BaAg₂SnSe₃S [P1] / r²SCAN+rVV10 / rms displacement of Sn along the a axis at 298 K: 0.112 angstrom / root mean square displacement (RMSD) of Sn along the crystallographic b axis at 298 K: 0.109 angstrom / rms thermal displacement of Sn atoms parallel to c at 298 K: 0.109 angstrom / rms displacement of Se along the a axis at 298 K: 0.123 angstrom / root mean square displacement (RMSD) of Se along the crystallographic b axis at 298 K: 0.125 angstrom / rms thermal displacement of Se atoms parallel to c at 298 K: 0.123 angstrom
Al₅As₃S₃ [Pmm2] / r²SCAN / rms displacement of Al along the a axis at 298 K: 0.095 angstrom / root mean square displacement (RMSD) of Al along the crystallographic b axis at 298 K: 0.093 angstrom / rms thermal displacement of Al atoms parallel to c at 298 K: 0.098 angstrom / rms displacement of As along the a axis at 298 K: 0.088 angstrom / root mean square displacement (RMSD) of As along the crystallographic b axis at 298 K: 0.088 angstrom / rms thermal displacement of As atoms parallel to c at 298 K: 0.090 angstrom